{"formula": "monoclinic ordered PtNiGe0.25Si1.75", "sg": "Pm", "case": "-2.4% biaxial strain in the (001) plane", "xc": "DFT (PBEsol)", "V/N [Å^3/atom]": 13.2}
{"formula": "trigonal Pd4Au3Ag2In3", "sg": "P-3m1", "case": "at 6 GPa", "xc": "DFT (PBEsol)", "V/N [Å^3/atom]": 16.2}